TASK predicts that NaGdSe2 [R-3m] has a calculated largest energy gap near the Fermi level of 2.659 eV and a calculated energy separation between the highest filled and lowest empty states of 2.659 eV.
DSH gives Be replacing S in orthorhombic indium monosulfide (substitution level 1/16) (remark: doubtful) a calculated largest energy gap near the Fermi level of 1.349 eV and a calculated energy separation between the highest filled and lowest empty states of 1.349 eV. As measured, undoped InS (β, orthorhombic, Pnnm) has a band gap of 2.07 eV (indirect).
HSE06 hybrid DFT predicts that Se replacing C in magnesium acetylide [P4_2/mnm, tetragonal] (substitution level 1/32) has a calculated largest energy gap near the Fermi level of 1.772 eV, a calculated energy separation between the highest filled and lowest empty states of 1.257 eV, a total spin magnetic moment of the cell of 2 Bohr magnetons and a largest atomic spin magnetic moment of 0.730 Bohr magnetons.
HSE06 hybrid DFT gives Zn substituting for Hg (site 2 of 3) in CdHgSeTe [P1] (1 in 9) a calculated largest energy gap near the Fermi level of 0.561 eV and a calculated energy separation between the highest filled and lowest empty states of 0.561 eV.
PBE0 predicts that C40 chromium disilicide [P6_222, hexagonal] has a calculated largest energy gap near the Fermi level of 2.112 eV and a calculated energy separation between the highest filled and lowest empty states of 2.112 eV. Experimentally, it has a band gap of 0.3 eV (approximate).
HSE06 hybrid DFT gives Ir replacing Rh in CuRhSnSe4 [Imma, orthorhombic] (substitution level 1/4) a calculated largest energy gap near the Fermi level of 0.866 eV and a calculated energy separation between the highest filled and lowest empty states of 0.866 eV.
GAM gives Mn replacing Fe in FeB4O7 [Cmcm, orthorhombic] (substitution level 1/4) a calculated largest energy gap near the Fermi level of 1.561 eV and a calculated energy separation between the highest filled and lowest empty states of 0.000 eV.
GW (G₀W₀@r2SCAN) gives S replacing O (4-fold site) in MgCuVO4 [Cmcm, orthorhombic] (substitution level 1/16) a calculated largest energy gap near the Fermi level of 2.407 eV and a calculated energy separation between the highest filled and lowest empty states of 2.407 eV.
r2SCAN meta-GGA gives Li substituting for Hg in Mg2HgZnTe4 [P-4m2] (1 in 4) a calculated largest energy gap near the Fermi level of 1.637 eV and a calculated energy separation between the highest filled and lowest empty states of 0.000 eV.
HSE06 hybrid DFT predicts that Re replacing W in strontium tungstate [C2/c, monoclinic] (substitution level 1/4) has a calculated largest energy gap near the Fermi level of 3.208 eV, a calculated energy separation between the highest filled and lowest empty states of 2.089 eV, a total spin magnetic moment of the cell of 1 Bohr magnetons and a largest atomic spin magnetic moment of 0.427 Bohr magnetons.
HSE12s predicts that Pb5SnSe6 [P-3m1, trigonal] has a calculated largest energy gap near the Fermi level of 0.541 eV and a calculated energy separation between the highest filled and lowest empty states of 0.541 eV.
HSE06 hybrid DFT gives Si replacing Sb (site 6 of 7) in InGa3Al3Sb7 [R3m, rhombohedral] (substitution level 1/28) a calculated largest energy gap near the Fermi level of 0.840 eV and a calculated energy separation between the highest filled and lowest empty states of 0.000 eV.